DFT results

polar Pca2₁ phase of Hf0.5Zr0.5O2 with 3.12 cat.% Be and compensating vacancies on 1.56% of O sites, in-plane lattice fixed to the polar phase's (001) plane at -2% biaxial strain, most stable orientation of this phase, one Zr16Hf15BeO63 special quasirandom structure
functional: r²SCAN+rVV10
remark: not checked against measurements
energy relative to the polar Pca21 film: -25.1 meV per formula unit

polar o-phase (Pca21) ZrO2 containing uncompensated O vacancies at a site concentration of 3.12%, constrained to polar-phase (111) (ε_biaxial = +2%), own most stable orientation, Zr32O62 per cell
functional: LDA
remark: not checked against measurements
energy relative to the polar Pca21 film: -0.2 meV per formula unit

Ce:HfO2 in the antipolar Pbca phase, 12.5 cation% Ce, in-plane lattice fixed to the polar phase's (001) plane at -2% biaxial strain, most stable orientation of this phase, one Hf28Ce4O64 special quasirandom structure
functional: r²SCAN+rVV10
remark: not checked against measurements
energy relative to the polar Pca21 film: -38.4 meV per formula unit

P42/nmc tetragonal ZrO2, Y on 12.5% of cation sites, compensating O vacancies on 3.12% of O sites, in-plane lattice fixed to the polar phase's (001) plane at -2% biaxial strain, most stable orientation of this phase, one Zr28Y4O62 special quasirandom structure
functional: r2SCAN
remark: the same calculation in r2SCAN+rVV10 missed its lab check; a more distorted form of the stress-free polar phase is lower
energy relative to the polar Pca21 film: -54.0 meV per formula unit

monoclinic (P21/c) Hf0.5Zr0.5O2 with Ba on 3.12% of the cation sites and compensating vacancies on 1.56% of the O sites, clamped to the polar phase's (001) plane at 0% biaxial strain, in its own lowest orientation, one quasi-random Zr16Hf15BaO63 cell
functional: HSE06 on r²SCAN+rVV10 geometries
remark: not checked against measurements
energy relative to the polar Pca21 film: -39.4 meV per formula unit

polar Pca2₁ phase of Hf0.5Zr0.5O2 with 3.12 cat.% Sr and compensating vacancies on 1.56% of O sites, in-plane lattice fixed to the polar phase's (111) plane at 0% biaxial strain, most stable orientation of this phase, one Zr16Hf15SrO63 special quasirandom structure
functional: r2SCAN
remark: not checked against measurements
energy relative to the polar Pca21 film: 0.0 meV per formula unit

polar Pca2₁ phase of ZrO2 with 6.25 cat.% La and compensating vacancies on 1.56% of O sites, in-plane lattice fixed to the polar phase's (111) plane at -1% biaxial strain, most stable orientation of this phase, one Zr30La2O63 special quasirandom structure
functional: HSE06 on r²SCAN+rVV10 geometries
remark: not checked against measurements
energy relative to the polar Pca21 film: 0.0 meV per formula unit

Be-substituted Pbca HfO2 (antipolar orthorhombic), Be/(all cations) = 3.12%, compensating O vacancy site fraction = 1.56%, in-plane lattice fixed to the polar phase's (001) plane at +2% biaxial strain, most stable orientation of this phase, one Hf31BeO63 special quasirandom structure
functional: LDA
remark: not checked against measurements
energy relative to the polar Pca21 film: -10.5 meV per formula unit

charge-compensated La-doped HfO2, space group Pbcn (No. 60), 6.25% cation-site doping, 1.56% of O sites vacant, in-plane lattice fixed to the polar phase's (111) plane at +2% biaxial strain, most stable orientation of this phase, one Hf30La2O63 special quasirandom structure
functional: r²SCAN+rVV10
remark: not checked against measurements
energy relative to the polar Pca21 film: 49.2 meV per formula unit

P42/nmc tetragonal ZrO2, Sr on 6.25% of cation sites, compensating O vacancies on 3.12% of O sites, in-plane lattice fixed to the polar phase's (111) plane at -2% biaxial strain, most stable orientation of this phase, one Zr30Sr2O62 special quasirandom structure
functional: LDA
remark: the same calculation in r2SCAN+rVV10 missed its lab check
energy relative to the polar Pca21 film: -43.0 meV per formula unit

monoclinic (P21/c) HfO2 with Ti on 12.5% of the cation sites, clamped to the polar phase's (001) plane at 0% biaxial strain, in its own lowest orientation, one quasi-random Hf28Ti4O64 cell
functional: HSE06 on r²SCAN+rVV10 geometries
remark: not checked against measurements
energy relative to the polar Pca21 film: -62.3 meV per formula unit

Sc-substituted Pbca ZrO2 (antipolar orthorhombic), Sc/(all cations) = 12.5%, compensating O vacancy site fraction = 3.12%, in-plane lattice fixed to the polar phase's (001) plane at +2% biaxial strain, most stable orientation of this phase, one Zr28Sc4O62 special quasirandom structure
functional: HSE06 on r²SCAN+rVV10 geometries
remark: not checked against measurements; the polar phase is strongly distorted
energy relative to the polar Pca21 film: -6.6 meV per formula unit

m-HfO2 (space group P21/c) with uncompensated oxygen vacancies at 3.12% of oxygen sites, constrained to polar-phase (111) (ε_biaxial = +2%), own most stable orientation, Hf32O62 per cell
functional: PBEsol
remark: not checked against measurements
energy relative to the polar Pca21 film: -15.2 meV per formula unit

P42/nmc tetragonal HfO2, Er on 6.25% of cation sites, compensating O vacancies on 1.56% of O sites, in-plane lattice fixed to the polar phase's (001) plane at -2% biaxial strain, most stable orientation of this phase, one Hf30Er2O63 special quasirandom structure
functional: LDA
remark: the same calculation in r2SCAN+rVV10 missed its lab check
energy relative to the polar Pca21 film: 17.1 meV per formula unit

polar Pca2₁ phase of HfO2 with 6.25 cat.% Ca and compensating vacancies on 3.12% of O sites, in-plane lattice fixed to the polar phase's (111) plane at -2% biaxial strain, most stable orientation of this phase, one Hf30Ca2O62 special quasirandom structure
functional: LDA
remark: not checked against measurements
energy relative to the polar Pca21 film: 0.0 meV per formula unit

Sc-substituted Pbca HfO2 (antipolar orthorhombic), Sc/(all cations) = 6.25%, compensating O vacancy site fraction = 1.56%, in-plane lattice fixed to the polar phase's (111) plane at +2% biaxial strain, most stable orientation of this phase, one Hf30Sc2O63 special quasirandom structure
functional: r²SCAN+rVV10
remark: not checked against measurements
energy relative to the polar Pca21 film: -1.6 meV per formula unit

Ga-doped m-Hf0.5Zr0.5O2 (P21/c), 12.5 cat% Ga, with 3.12% compensating O vacancies, in-plane lattice fixed to the polar phase's (001) plane at +2% biaxial strain, most stable orientation of this phase, one Hf14Zr14Ga4O62 special quasirandom structure
functional: HSE06 on r²SCAN+rVV10 geometries
remark: not checked against measurements; the polar phase is strongly distorted
energy relative to the polar Pca21 film: -79.1 meV per formula unit

P42/nmc tetragonal Hf0.5Zr0.5O2, Lu on 6.25% of cation sites, compensating O vacancies on 1.56% of O sites, in-plane lattice fixed to the polar phase's (111) plane at +2% biaxial strain, most stable orientation of this phase, one Hf15Zr15Lu2O63 special quasirandom structure
functional: HSE06 on r²SCAN+rVV10 geometries
remark: the same calculation in r2SCAN+rVV10 missed its lab check; the tetragonal cell is distorted, and is tetragonal only on average
energy relative to the polar Pca21 film: 13.8 meV per formula unit

charge-compensated In-doped HfO2, space group Pbcn (No. 60), 6.25% cation-site doping, 1.56% of O sites vacant, in-plane lattice fixed to the polar phase's (001) plane at 0% biaxial strain, most stable orientation of this phase, one Hf30In2O63 special quasirandom structure
functional: HSE06 on r²SCAN+rVV10 geometries
remark: not checked against measurements
energy relative to the polar Pca21 film: 21.2 meV per formula unit

antipolar orthorhombic (Pbca) Hf0.5Zr0.5O2, clamped to the polar phase's (011) plane at -2% biaxial strain, in its own lowest orientation, one quasi-random Hf16Zr16O64 cell
functional: r2SCAN
remark: not checked against measurements
energy relative to the polar Pca21 film: -17.6 meV per formula unit

Gd-doped m-HfO2 (P21/c), 6.25 cat% Gd, with 1.56% compensating O vacancies, in-plane lattice fixed to the polar phase's (001) plane at -1% biaxial strain, most stable orientation of this phase, one Hf30Gd2O63 special quasirandom structure
functional: r2SCAN
remark: not checked against measurements
energy relative to the polar Pca21 film: -32.3 meV per formula unit

tetragonal (P42/nmc) HfO2 with Sr on 6.25% of the cation sites and compensating vacancies on 3.12% of the O sites, clamped to the polar phase's (111) plane at -2% biaxial strain, in its own lowest orientation, one quasi-random Hf30Sr2O62 cell
functional: LDA
remark: the same calculation in r2SCAN+rVV10 missed its lab check; the tetragonal cell is distorted, and is tetragonal only on average
energy relative to the polar Pca21 film: -40.1 meV per formula unit

In-substituted Pbca ZrO2 (antipolar orthorhombic), In/(all cations) = 6.25%, compensating O vacancy site fraction = 1.56%, in-plane lattice fixed to the polar phase's (001) plane at 0% biaxial strain, most stable orientation of this phase, one Zr30In2O63 special quasirandom structure
functional: HSE06 on r²SCAN+rVV10 geometries
remark: not checked against measurements
energy relative to the polar Pca21 film: -3.1 meV per formula unit

tetragonal Hf0.5Zr0.5O2 in P42/nmc with non-compensating O vacancies at 1.56% of the O sites, in-plane lattice fixed to the polar phase's (001) plane at 0% biaxial strain, most stable orientation of this phase, one Hf16Zr16O63 special quasirandom structure
functional: HSE06 on r²SCAN+rVV10 geometries
remark: the same calculation in r2SCAN+rVV10 missed its lab check
energy relative to the polar Pca21 film: 55.9 meV per formula unit